Ti-Ta-W compound TiTa2W3 (P4/mmm, tetragonal), Hf on the Ta site, 1 in 8
functional: MS-PBEl
density of states within about 0.4 eV of the Fermi level: 1.102 states/eV per atom

La-Ru-Ga compound La5Ru3Ga2 (I213, cubic)
functional: N12
calculated gap between filled and empty levels: 0.000 eV

cesium strontium bismuth bromide CsSrBiBr6 (P312, trigonal), (11-20) facet, 11.5 Å film
functional: HISS
electron affinity: 3.6 eV

scandium telluride Sc3Te4 (Cmmm, orthorhombic)
functional: r²SCAN
density of states within about 0.4 eV of the Fermi level: 0.406 states/eV per atom

yttrium palladium antimonide YPd4Sb2 (P42/mnm, tetragonal), neutral Y-on-Sb antisite, 28-atom cell
functional: PBEsol
density of states within about 0.4 eV of the Fermi level: 0.466 states/eV per atom

cesium potassium sodium telluride CsKNa2Te2 (P4mm, tetragonal)
functional: HSE06
calculated widest gap near the Fermi level: 2.670 eV
calculated gap between filled and empty levels: 2.670 eV

In5N2P2Sb (I-4m2, tetragonal)
functional: PBEsol
formation energy: 0.1 eV/atom

strontium copper arsenide SrCuAs (I41md, tetragonal), neutral Cu-on-As antisite, 54-atom cell, from the pure elements
functional: HSE06
remark: doubtful: it includes the strain energy of another functional's geometry
formation energy: 3.3 eV

Ga3PAs2, thin (010)-oriented layer, about 10 Å thick ({10-10} on the underlying hexagonal axes), with Bi for the outermost As
functional: PBEsol
mean distance to the nearest neighbour: 2.426 Å
height between the outermost atoms: 9.327 Å
distance from a replaced site to the nearest atom of the rest of the film: 2.624 Å

Rb-Na-Au-Bi compound RbNa2Au3Bi2 (R-3m, rhombohedral)
functional: LDA
volume: 26 Å³/atom

Pd2Si (P4/nmm), (100) surface, 7.4 Å film
functional: r²SCAN
density of states within about 0.2 eV of the Fermi level: 0.322 states/eV per atom

scandium zirconium nitride Sc8ZrN6 (R-3, rhombohedral)
functional: r²SCAN
formation energy: -1.8 eV/atom